Simulation summary

* otherwise hydrogen-covered germanium (001)-(2×1) surface, reaction PH2* + H* → PH* + H2(g) (elimination from an adsorbed fragment; the group's H leaves with the other site's H) at the two atoms of one dimer (Ge-PH2 and Ge-H), 2.56 nm² cell: RPBE//r2SCAN+rVV10 (remark: not checked against measurements) activation energy 1.81 eV, overall barrier height, largest energy difference between any state and a later, higher one, counting desorption 1.81 eV
* a-SiBCN (8 at.% H, Si28B24N54C8H10 supercell), reaction Si-C + CH3OH → Si-OCH3 + H-C of one molecule with one Si-C bond, mean over 3 typical bonds: PBE0-D3(BJ) on r2SCAN+rVV10 geometries (remark: barely checked against measurements; the glass is a bond-switching model; this glass's gap and easiest reactions may be those of defects; probably about 0.2 eV too low, to judge by coupled cluster on molecules; many such bonds gave no path; at some sites the attacked bond doesn't fully break; at some sites it includes the molecule's move from another atom, where it may react more easily) transition-state energy above the molecule's lowest state beside the bond 4.09 eV
* β-phase Si3N4(0001) at coverages of 6.0 NH2 nm⁻² and 6.0 NH nm⁻², reaction Ta-N-H* + Si2Cl6 → Ta-N-Si(SiCl3)Cl2* + HCl (next cycle's ligand exchange; following N-H* + TaCl5 → N-TaCl4* + HCl and then N-TaCl4* + NH3 → N-TaCl3(NH2)* + HCl and then N-TaCl3(NH2)* + NH3 → N-TaCl2(NH2)2* + HCl and then N-TaCl2(NH2)2* + NH3 → N-TaCl(NH2)3* + HCl and then N-TaCl(NH2)3* + NH3 → N-Ta(NH2)4* + HCl; the grafted Ta is bonded to one NH of the surface; SiCl3 = trichlorosilyl), 1.50 nm² cell: r2SCAN+rVV10 (remark: this method missed its lab check on barriers; a higher saddle may lie on the way) E_act (adsorbed reactants → TS) 1.12 eV, E(TS) − E(separated reactants) -0.46 eV
* (101)-oriented alpha-cristobalite SiO2 with a silanol number of 4.9 OH/nm2 (all single silanols), reaction O-SiH(NMe2)2* + tBuOH → O-SiH(NMe2)(OtBu)* + HNMe2 (co-reactant's ligand exchange; following O-H* + SiH(NMe2)3 → O-SiH(NMe2)2* + HNMe2; the grafted Si is bonded to one O of the surface), 1.63 nm² cell: HSE06-D3(BJ)//r2SCAN+rVV10 (remark: r2SCAN+rVV10 missed its lab check on barriers; a higher saddle may lie on the way) E_act (adsorbed reactants → TS) 1.36 eV, E(TS) − E(separated reactants) 0.48 eV, E(TS) − E(adsorbed products) 1.28 eV, largest energy rise from any state to any later state along the reaction coordinate, including product desorption 1.36 eV
* hydroxylated anatase TiO2(001) surface with a terminal OH density of 4.7 nm⁻², reaction OH* + H2S → SH* + H2O (surface group's replacement), 1.28 nm² cell: ωB97M-V//r2SCAN+rVV10 (remark: not checked against measurements) barrier height referenced to the adsorbed state 0.84 eV, apparent barrier referenced to separated reactants 0.45 eV, reverse activation barrier measured from the adsorbed final state 0.38 eV, overall barrier height, largest energy difference between any state and a later, higher one, counting desorption 1.07 eV
* monoclinic ZrO2(-111) with a bridging hydroxyl coverage of 4.5 OH/nm², reaction O-H* + ZrBr4 → O-ZrBr3* + HBr (first ligand exchange), 1.33 nm² cell: rev-vdW-DF2//r2SCAN+rVV10 (remark: r2SCAN+rVV10 missed its lab check on barriers) barrier height referenced to the adsorbed state 0.70 eV, apparent barrier referenced to separated reactants -1.90 eV, Ea,rev (from an intermediate) 0.90 eV, overall barrier height, largest energy difference between any state and a later, higher one, counting desorption 1.19 eV
* amorphous HfO2 with 6.7 OH per nm², reaction O-AlMeCl* + H2O → O-AlCl(OH)* + CH4 (co-reactant's ligand exchange; following O-H* + AlMe2Cl → O-AlMeCl* + CH4; the grafted Al is bonded to one O and one OH of the surface), 1.19 nm² cell: r2SCAN+rVV10 (remark: this method missed its lab check on barriers; one patch of a glass that a learned potential made; the barrier may be largely the molecule's release from another site) E_act (adsorbed reactants → TS) 0.92 eV, E(TS) − E(separated reactants) 0.09 eV, E(TS) − E(adsorbed products) 2.24 eV
* amorphous Hf2Si2O5N2, reaction Hf-O + H2 → Hf-H + H-O of one molecule with one Hf-O bond, at the bond with the lowest transition state found: r2SCAN on r2SCAN+rVV10 geometries (remark: barely checked against measurements; a learned potential made the glass; probably about 0.2 eV too low, to judge by coupled cluster on molecules; the search is unsure in glasses with a metal; the attacked bond doesn't fully break; a higher saddle may lie on the way) transition-state energy above the molecule's lowest state beside the bond 0.93 eV
* (100) silicon with a 2×1 dimer reconstruction and every dimer atom singly Cl-terminated, etch step ClF(g) → Cl (on the site's neighbour Si and a further Si) + F (on the site's own Si), with the surface's Si-Si parted, and Si-Cl formed (the first reaction of ClF near the Si-Si dimer bond of (*Si)2(*SiCl)SiCl), 1.18 nm² cell: rev-vdW-DF2//r2SCAN+rVV10 (remark: r2SCAN+rVV10 missed its lab check on barriers; a state is metallic, and so sensitive to the k-mesh; another bond may react more easily) E_act (adsorbed reactants → TS) 0.45 eV, ΔE‡ measured from the separated reactants 0.23 eV, overall barrier height (largest energy of any state relative to any preceding state) 0.45 eV
* bare Co(0001) facet, reaction BH3 → BH2* + H* (dissociative adsorption), 0.84 nm² cell: RPBE//r2SCAN+rVV10 (remark: r2SCAN+rVV10 missed its lab check on barriers) barrier height referenced to the adsorbed state 0.25 eV, apparent barrier referenced to separated reactants -1.38 eV, activation energy of the reverse reaction 0.19 eV
* bare bixbyite In2O3(111), etch step *InCl2 + HCl(g) → *InCl2-Cl + H (on 1 O) (HCl splitting its H-Cl bond; once the site has reacted with 2 HCl), 1.78 nm² cell: rev-vdW-DF2//r2SCAN+rVV10 (remark: not checked against measurements; the reference surface relaxed to a lower form) E_act (adsorbed reactants → TS) 0.17 eV, ΔE‡ measured from the separated reactants -0.36 eV
* H-terminated InN(000-1), reaction AlCl3(g) + H* → AlCl2* + HCl(g) (exchange with a surface group; the molecule's Cl atom bonds to the surface group's H atom, and the rest of the molecule stays on the surface) at a surface N atom, H on three top atoms in four, 1.30 nm² cell: rev-vdW-DF2//r2SCAN+rVV10 (remark: not checked against measurements) barrier height referenced to the adsorbed state 2.75 eV, apparent barrier referenced to separated reactants -0.67 eV, Ea,rev (from an intermediate) 0.52 eV, overall barrier height, largest energy difference between any state and a later, higher one, counting desorption 2.96 eV
* hydroxylated hexagonal La2O3(0001), with 10.0 OH per nm², reaction O-H* + ZnEt2 → O-ZnEt* + C2H6 (first ligand exchange), 1.20 nm² cell: r2SCAN+rVV10 (remark: this method missed its lab check on barriers) barrier height referenced to the adsorbed state 0.84 eV, apparent barrier referenced to separated reactants -0.44 eV, reverse activation barrier measured from the adsorbed final state 1.66 eV, overall barrier height, largest energy difference between any state and a later, higher one, counting desorption 0.84 eV
* Al2O3(1-102) (α phase, clean surface), etch step (*F)2(*O)(*OH)2AlF → the surface without it + AlF3(g) (AlF3 leaving; once the site has reacted with 3 HF), 1.22 nm² cell: rev-vdW-DF2//r2SCAN+rVV10 (remark: not checked against measurements; it's only for a move to another site; the saddle may be that of another motion) activation energy 1.97 eV, Ea,rev (from an intermediate) 2.19 eV
* otherwise uncovered (110) surface of InP, reaction AsH2C(CH3)3(g) + Cl* → AsHC(CH3)3* + HCl(g) (exchange with a surface group; the molecule's H atom bonds to the surface group's Cl atom, and the rest of the molecule stays on the surface) at a surface In atom, a neighbouring P bears H, 1.47 nm² cell: ωB97M-V//r2SCAN+rVV10 (remark: not checked against measurements; no saddle was found) barrier height referenced to the adsorbed state 1.81 eV
* clean c(4×4)β surface of AlAs(001), reaction PH3(g) → PH2* + H* (dissociative adsorption) at the two atoms of one dimer (bare As and bare As), the dimer is the middle one of its block, 1.28 nm² cell: RPBE//r2SCAN+rVV10 (remark: r2SCAN+rVV10 missed its lab check on barriers) E_act (adsorbed reactants → TS) 1.92 eV, E(TS) − E(separated reactants) 2.06 eV, overall barrier height, max(Ej − Ei) over all states i and later states j 2.06 eV
* Si0.5Ge0.5 (100) with each dimer carrying OH on its Si atom and H on its Ge atom, alternating from one side of the row to the other, reaction O-H* + AlMe3 → O-AlMe2* + CH4 (first ligand exchange), 1.22 nm² cell: ωB97M-V//r2SCAN+rVV10 (remark: r2SCAN+rVV10 missed its lab check on barriers; one random arrangement of the alloy) barrier height referenced to the adsorbed state 0.75 eV, apparent barrier referenced to separated reactants -0.67 eV, reverse activation barrier measured from the adsorbed final state 1.64 eV
* amorphous AlOF, ligand transfer F* + BBr3 → Br* + BFBr2, which hands Br to a top Al atom (originally bonded to 4 F and 2 O), 1.39 nm² cell: HSE06-D3(BJ)//r2SCAN+rVV10 (remark: r2SCAN+rVV10 missed its lab check on barriers; a lower path may exist; one site of one small amorphous model; the saddle may be that of another motion; the starting site has a lower form) E(TS) − E(adsorbed state) 1.05 eV, energy of the TS referenced to the separated reactants 0.33 eV, reverse reaction barrier with the products still adsorbed 0.33 eV
* bare (10-10)-oriented AlN substrate, etch step CCl4(g) → CCl3 (on 2 Al) + Cl (on 1 Al), where the CCl3 is held only through its Cl, with no bond from its C to the surface (CCl4 breaking its C-Cl bond), 0.93 nm² cell: RPBE//r2SCAN+rVV10 (remark: not checked against measurements) E_act (adsorbed reactants → TS) 0.26 eV, ΔE‡ measured from the separated reactants 0.19 eV
* amorphous AlF3, ligand transfer F* + Zn(C2H5)2 → C2H5* + ZnF(C2H5), which hands C2H5 to a top Al atom (originally bonded to 5 F), 1.39 nm² cell: RPBE//r2SCAN+rVV10 (remark: r2SCAN+rVV10 missed its lab check on barriers; a lower path may exist; one site of one small amorphous model; the barrier may be largely the molecule's release from another site; the saddle may be that of another motion) E(TS) − E(adsorbed state) 0.60 eV, energy of the TS referenced to the separated reactants 0.88 eV, reverse reaction barrier with the products still adsorbed 0.03 eV
* NiO (100) surface, no adsorbates, ligand transfer O* + SF4 → O-SF3* + F*, which hands F to a top Ni atom (originally bonded to 5 O), 1.38 nm² cell: HSE06-D3(BJ)//r2SCAN+rVV10 (remark: not checked against measurements; a lower path may exist) E(TS) − E(adsorbed state) 0.61 eV, energy of the TS referenced to the separated reactants -0.23 eV, activation energy of the reverse reaction 0.27 eV, highest overall barrier between any state and a later state on the energy profile 0.61 eV
* a-Al3O3N, reaction Al-O + NH3 → Al-NH2 + H-O of one molecule with one Al-O bond, at the bond with the lowest transition state found: PBE0-D3(BJ) on r2SCAN+rVV10 geometries (remark: barely checked against measurements; a learned potential made the glass; probably about 0.2 eV too low, to judge by coupled cluster on molecules; the search is unsure in glasses with a metal; the attacked bond doesn't fully break; a higher saddle may lie on the way; includes the molecule's move from another atom, where it may react more easily) transition-state energy above the molecule's lowest state beside the bond 0.55 eV
* clean AlSb (110), reaction Zn(CH3)2(g) → ZnCH3* + CH3* (dissociative adsorption; ZnCH3 goes to the Sb atom and CH3 to the Al atom) at two bonded surface atoms (bare Al and bare Sb), 1.61 nm² cell: r2SCAN+rVV10 (remark: this method missed its lab check on barriers; no saddle was found; the barrier from the intact adsorbed state is unknown) E_act, measured from the start of the reaction coordinate 0.00 eV
* amorphous Si2N2O with 1.7 NH2, 3.4 OH and 3.4 NH per nm², etch step (*NH)2(*O)Si(OH) + HCl(g) → (*NH)2SiCl(OH) + *OH (HCl breaking the Si-O back bond), at the Si that starts bonded to O at 1.62, O at 1.66, N at 1.70 and N at 1.73 Å, whose 1.66 Å bond breaks, 1.18 nm² cell: rev-vdW-DF2//r2SCAN+rVV10 (remark: r2SCAN+rVV10 missed its lab check on barriers; a higher saddle may lie on the way; a proton is already shared or passed in the adsorbed state; its edge-sharing tetrahedra may be unusually reactive; one patch of a glass that a learned potential made; one site of one small amorphous model; the saddle covers only a later part of the step; the surface is metastable, as it has a lower form) E_act (adsorbed reactants → TS) 1.67 eV